Computed values

| compound | space group | system | experimental value | method | remark | formation energy [eV/atom] |
|---|---|---|---|---|---|---|
| TiZr2S6 | - | nanosheet | - | WC | - | -1.59 |
| ordered Cd0.5Zn0.5Te | Pmn21, No. 31 | - | - | DFT-PBE | - | -0.44 |
| Sn6Ge3PbSi2 | C2, No. 5 | - | - | PET-OMAD-S (machine-learned potential) | - | 0.11 |
| ZrGeO4 | I41/a | - | - | DFT-PBE | doubtful: it includes the strain energy of another functional's geometry | -2.52 |
| W2MoS6O3 | Cmmm, No. 65 | - | - | DFT-PBEsol | - | -0.75 |
| HfMg | P-6m2, No. 187 | - | - | PET-OMat-S (machine-learned potential) | - | 0.17 |
| Ag3Cu3Sn2 | Pm, No. 6 | - | - | SevenNet-0 (machine-learned potential) | - | 0.03 |
| Ti2PtNiSi2 | P21/m, No. 11 | - | - | DFT-PBE | doubtful: it includes the strain energy of another functional's geometry | -0.91 |
| rock-salt BaO | Fm-3m, No. 225 | - | formation enthalpy -548 kJ/mol (298.15 K) | AM05 | - | -2.65 |
| Pt4Pd2Si3 | Amm2, No. 38 | - | - | AM05 | - | -0.72 |
| 3C-SiC | F-43m | - | formation enthalpy -0.338 eV/atom (β, cubic, 298 K) | DFT-PBEsol | - | -0.27 |
| Si2AsP | Cm | sheet, 1 layer | - | PET-OMat-S+D3(BJ) (machine-learned potential) | - | -0.03 |